{"formula": "transformation of H3PO4 plus GeH2(GeH3)2 into P(O)(OH)2(OGeH2GeH3) plus GeH4 under aqueous conditions", "case": "non-ionized species at 1 mol·L⁻¹ in pure water, solvent not modeled explicitly", "xc": "ωB97M-V/C-PCM//B3LYP-D4", "remark": "checked against only a few measurements", "reaction free energy at 25 °C [kJ mol⁻¹]": 5.0}
{"formula": "transformation of H2O2 plus SiH3(GeH3) into H2O plus GeH2(OH)(SiH3) under aqueous conditions", "case": "non-ionized species at 1 mol·L⁻¹ in pure water, solvent not modeled explicitly", "xc": "DLPNO-CCSD(T)/CBS//B3LYP-D4 plus ωB97M-V/SMD solvation", "remark": "checked against only a few measurements", "reaction free energy at 25 °C [kJ mol⁻¹]": -360.5}
{"formula": "transformation of H2O2 plus GeF(GeH3)3 into H2O plus GeF(GeH3)2(OGeH3) under aqueous conditions", "case": "non-ionized species at 1 mol·L⁻¹ in pure water, solvent not modeled explicitly", "xc": "r2SCAN-D4/SMD//B3LYP-D4", "remark": "checked against only a few measurements", "reaction free energy at 25 °C [kJ mol⁻¹]": -360.2}
{"formula": "transformation of Si(CH3)3(OSiF3) plus HF into Si(OH)(CH3)3 plus SiF4 under aqueous conditions", "case": "non-ionized species at 1 mol·L⁻¹ in pure water, solvent not modeled explicitly", "xc": "LC-ωPBE-D3(BJ)/SMD//B3LYP-D4", "remark": "checked against only a few measurements; the continuum hydrates HF too weakly", "reaction free energy at 25 °C [kJ mol⁻¹]": 5.7}
{"formula": "transformation of NH3 plus SiF(OH)2(OSiH3) into SiF(OH)2(NH2) plus SiH3(OH) under aqueous conditions", "case": "non-ionized species at 1 mol·L⁻¹ in pure water, solvent not modeled explicitly", "xc": "ωB97M-V/C-PCM//B3LYP-D4", "remark": "checked against only a few measurements", "reaction free energy at 25 °C [kJ mol⁻¹]": 50.4}
{"formula": "transformation of HF plus Si(OH)4 into H2O plus SiF(OH)3 under aqueous conditions", "case": "non-ionized species at 1 mol·L⁻¹ in pure water, solvent not modeled explicitly", "xc": "LC-ωPBE-D3(BJ)/SMD//B3LYP-D4", "remark": "checked against only a few measurements; the continuum hydrates HF too weakly", "reaction free energy at 25 °C [kJ mol⁻¹]": -33.0}
{"formula": "the aqueous reaction HF + GeHF(SiH3)2 → GeHF2(SiH3) + SiH4", "case": "undissociated molecules at 1 mol/L in pure water, no explicit solvent", "xc": "LC-ωPBE-D3(BJ)/SMD//B3LYP-D4", "remark": "checked against only a few measurements; the continuum hydrates HF too weakly", "reaction free energy at 25 °C [kJ mol⁻¹]": -48.9}
{"formula": "aqueous-phase conversion of H3PO4 and Sn(OH)3(OSi(OH)3) to Sn(OH)3(OP(O)(OH)2) and Si(OH)4", "case": "non-ionized species at 1 mol·L⁻¹ in pure water, solvent not modeled explicitly", "xc": "DLPNO-CCSD(T)/CBS//B3LYP-D4 plus ωB97M-V/SMD solvation", "remark": "checked against only a few measurements", "reaction free energy at 25 °C [kJ mol⁻¹]": -9.5}
{"formula": "transformation of Si(OCH2CH3)4 plus H2O into CH3CH2OH plus Si(OH)(OCH2CH3)3 under aqueous conditions", "case": "non-ionized species at 1 mol·L⁻¹ in pure water, solvent not modeled explicitly", "xc": "ωB97M-V/SMD//B3LYP-D4", "remark": "checked against only a few measurements", "reaction free energy at 25 °C [kJ mol⁻¹]": -14.6, "electronic energy of reaction [kJ mol⁻¹]": 3.5}
{"formula": "aq. reaction forming Ta(O)(OH)2(NH2) plus Ta(O)(OH)2(OOH) from H2O2 plus Ta(O)(OH)2(NHTa(O)(OH)2)", "case": "non-ionized species at 1 mol·L⁻¹ in pure water, solvent not modeled explicitly", "xc": "LC-ωPBE-D3(BJ)/SMD//B3LYP-D4", "remark": "checked against only a few measurements", "reaction free energy at 25 °C [kJ mol⁻¹]": -25.2}
{"formula": "aq. reaction forming B(NH2)3 plus BF(OH)(NH2) from HF plus B(NH2)2(NHB(OH)(NH2))", "case": "non-ionized species at 1 mol·L⁻¹ in pure water, solvent not modeled explicitly", "xc": "r2SCAN-D4/SMD//B3LYP-D4", "remark": "ωB97M-V favors borates' fluorination far too much, to judge by measurements; the continuum hydrates HF too weakly", "reaction free energy at 25 °C [kJ mol⁻¹]": -63.3}
{"formula": "transformation of H2O plus Ge(OH)2(GeH3)2 into GeH4 plus Ge(OH)3(GeH3) under aqueous conditions", "case": "non-ionized species at 1 mol·L⁻¹ in pure water, solvent not modeled explicitly", "xc": "LC-ωPBE-D3(BJ)/SMD//B3LYP-D4", "remark": "checked against only a few measurements", "reaction free energy at 25 °C [kJ mol⁻¹]": -22.6}
{"formula": "transformation of H2O plus GeH2F(GeH3) into H2 plus GeHF(OH)(GeH3) under aqueous conditions", "case": "non-ionized species at 1 mol·L⁻¹ in pure water, solvent not modeled explicitly", "xc": "ωB97M-V/C-PCM//B3LYP-D4", "remark": "checked against only a few measurements", "reaction free energy at 25 °C [kJ mol⁻¹]": -21.3}
{"formula": "transformation of H2O2 plus In(OH)2(PH2)(H2O) into H2O plus In(OH)2(OPH2)(H2O) under aqueous conditions", "case": "non-ionized species at 1 mol·L⁻¹ in pure water, solvent not modeled explicitly", "xc": "DLPNO-CCSD(T)/CBS//B3LYP-D4 plus ωB97M-V/SMD solvation", "remark": "checked against only a few measurements", "reaction free energy at 25 °C [kJ mol⁻¹]": -305.8}
{"formula": "transformation of H2O plus GeH2F(GeH3) into GeH4 plus GeH2F(OH) under aqueous conditions", "case": "non-ionized species at 1 mol·L⁻¹ in pure water, solvent not modeled explicitly", "xc": "r2SCAN-D4/SMD//B3LYP-D4", "remark": "checked against only a few measurements", "reaction free energy at 25 °C [kJ mol⁻¹]": -16.0}
{"formula": "the aqueous reaction H2O + GeH(GeH3)3 → GeH4 + GeH(OH)(GeH3)2", "case": "undissociated molecules at 1 mol/L in pure water, no explicit solvent", "xc": "r2SCAN-D4/SMD//B3LYP-D4", "remark": "checked against only a few measurements", "reaction free energy at 25 °C [kJ mol⁻¹]": 15.5}
{"formula": "the aqueous reaction NH2OH + Si(OH)2(GeH3)2 → Si(OH)2(GeH3)(ONH2) + GeH4", "case": "undissociated molecules at 1 mol/L in pure water, no explicit solvent", "xc": "ωB97M-V/C-PCM//B3LYP-D4", "remark": "checked against only a few measurements", "reaction free energy at 25 °C [kJ mol⁻¹]": -98.7}
{"formula": "the aqueous reaction Si(CH3)3(OSi(OH)3) + H2O → Si(OH)(CH3)3 + Si(OH)4", "case": "undissociated molecules at 1 mol/L in pure water, no explicit solvent", "xc": "ωB97M-V/SMD//B3LYP-D4", "remark": "checked against only a few measurements", "reaction free energy at 25 °C [kJ mol⁻¹]": 5.7, "electronic energy of reaction [kJ mol⁻¹]": 23.9}
{"formula": "aqueous reaction H8N4Si2 (SMILES N[Si]1(N)N[SiH2]N1) + H2O → Si(OH)(NH2)2(NHSiH2NH2)", "case": "non-ionized species at 1 mol·L⁻¹ in pure water, solvent not modeled explicitly", "xc": "ωB97M-V/SMD//B3LYP-D4", "remark": "checked against only a few measurements", "reaction free energy at 25 °C [kJ mol⁻¹]": -87.9, "electronic energy of reaction [kJ mol⁻¹]": -125.0}
{"formula": "the aqueous reaction HF + Ti(OH)3(OTi(OH)3) → TiF(OH)3 + Ti(OH)4", "case": "undissociated molecules at 1 mol/L in pure water, no explicit solvent", "xc": "ωB97M-V/SMD//B3LYP-D4", "remark": "checked against only a few measurements; the continuum hydrates HF too weakly", "reaction free energy at 25 °C [kJ mol⁻¹]": -37.7, "electronic energy of reaction [kJ mol⁻¹]": -18.0}
{"formula": "aq. reaction forming Nb(O)(OH)3 plus Nb(O)(OH)2(OOH) from H2O2 plus Nb(O)(OH)2(ONb(O)(OH)2)", "case": "non-ionized species at 1 mol·L⁻¹ in pure water, solvent not modeled explicitly", "xc": "ωB97M-V/SMD//B3LYP-D4", "remark": "checked against only a few measurements", "reaction free energy at 25 °C [kJ mol⁻¹]": 17.2, "electronic energy of reaction [kJ mol⁻¹]": 26.1}
{"formula": "the aqueous reaction SiF2(OH)(CH3) + H2O → CH4 + SiF2(OH)2", "case": "undissociated molecules at 1 mol/L in pure water, no explicit solvent", "xc": "ωB97M-V/C-PCM//B3LYP-D4", "remark": "checked against only a few measurements", "reaction free energy at 25 °C [kJ mol⁻¹]": -96.9}
{"formula": "the aqueous reaction Si(CH3)4 + H2O → CH4 + Si(OH)(CH3)3", "case": "undissociated molecules at 1 mol/L in pure water, no explicit solvent", "xc": "ωB97M-V/SMD//B3LYP-D4", "remark": "checked against only a few measurements", "reaction free energy at 25 °C [kJ mol⁻¹]": -100.4, "electronic energy of reaction [kJ mol⁻¹]": -89.4}
{"formula": "aqueous reaction HF + H16Si10 (SMILES [SiH2]1[SiH]2[SiH2][SiH]3[SiH2][SiH]1[SiH2][SiH]([SiH2]2)[SiH2]3) → H17FSi10 (SMILES F[SiH]1[SiH2][SiH]2[SiH2][SiH]([SiH3])[SiH2][SiH]([SiH2]1)[SiH2]2)", "case": "non-ionized species at 1 mol·L⁻¹ in pure water, solvent not modeled explicitly", "xc": "PBE0-D3(BJ)/SMD//B3LYP-D4", "remark": "checked against only a few measurements; the continuum hydrates HF too weakly", "reaction free energy at 25 °C [kJ mol⁻¹]": -34.9}
{"formula": "the aqueous reaction NH2OH + Mo(O)2(OH)(OMo(O)2(OH)) → Mo(O)2(OH)(ONH2) + Mo(O)2(OH)2", "case": "undissociated molecules at 1 mol/L in pure water, no explicit solvent", "xc": "r2SCAN-D4/SMD//B3LYP-D4", "remark": "checked against only a few measurements", "reaction free energy at 25 °C [kJ mol⁻¹]": -28.9}
{"formula": "aq. reaction forming Mo(O)2(OH)(NH2) plus Mo(O)2(OH)2 from NH3 plus Mo(O)2(OH)(OMo(O)2(OH))", "case": "non-ionized species at 1 mol·L⁻¹ in pure water, solvent not modeled explicitly", "xc": "ωB97M-V/SMD//B3LYP-D4", "remark": "checked against only a few measurements", "reaction free energy at 25 °C [kJ mol⁻¹]": 1.0, "electronic energy of reaction [kJ mol⁻¹]": 1.0}
{"formula": "transformation of HF plus Si(OH)(NHSiH3)3 into SiH3(NH2) plus SiF(OH)(NHSiH3)2 under aqueous conditions", "case": "non-ionized species at 1 mol·L⁻¹ in pure water, solvent not modeled explicitly", "xc": "PBE0-D3(BJ)/SMD//B3LYP-D4", "remark": "checked against only a few measurements; the continuum hydrates HF too weakly", "reaction free energy at 25 °C [kJ mol⁻¹]": -68.6}
{"formula": "aqueous reaction H2O + H4O6Si2 (SMILES O[Si]1(O)O[Si](O)(O)O1) → Si(OH)3(OSi(OH)3)", "case": "non-ionized species at 1 mol·L⁻¹ in pure water, solvent not modeled explicitly", "xc": "DLPNO-CCSD(T)/CBS//B3LYP-D4 plus ωB97M-V/SMD solvation", "remark": "checked against only a few measurements", "reaction free energy at 25 °C [kJ mol⁻¹]": -76.7}
{"formula": "aq. reaction forming Zr(OH)3(NH2) plus Zr(OH)4 from NH3 plus Zr(OH)3(OZr(OH)3)", "case": "non-ionized species at 1 mol·L⁻¹ in pure water, solvent not modeled explicitly", "xc": "LC-ωPBE-D3(BJ)/SMD//B3LYP-D4", "remark": "checked against only a few measurements", "reaction free energy at 25 °C [kJ mol⁻¹]": 68.4}
{"formula": "the aqueous reaction HF + Ge(SiH3)4 → GeF(SiH3)3 + SiH4", "case": "undissociated molecules at 1 mol/L in pure water, no explicit solvent", "xc": "PBE0-D3(BJ)/SMD//B3LYP-D4", "remark": "checked against only a few measurements; the continuum hydrates HF too weakly", "reaction free energy at 25 °C [kJ mol⁻¹]": 3.3}
{"formula": "transformation of HF plus Si(SiH3)(OSiH3)3 into SiF(SiH3)(OSiH3)2 plus SiH3(OH) under aqueous conditions", "case": "non-ionized species at 1 mol·L⁻¹ in pure water, solvent not modeled explicitly", "xc": "ωB97M-V/SMD//B3LYP-D4", "remark": "checked against only a few measurements; the continuum hydrates HF too weakly", "reaction free energy at 25 °C [kJ mol⁻¹]": -27.3, "electronic energy of reaction [kJ mol⁻¹]": -21.3}
{"formula": "aqueous reaction H2O + H6O9Si3 (SMILES O[Si]1(O)O[Si](O)(O)O[Si](O)(O)O1) → Si(OH)3(OSi(OH)2(OSi(OH)3))", "case": "non-ionized species at 1 mol·L⁻¹ in pure water, solvent not modeled explicitly", "xc": "PBE0-D3(BJ)/SMD//B3LYP-D4", "remark": "checked against only a few measurements", "reaction free energy at 25 °C [kJ mol⁻¹]": 18.6}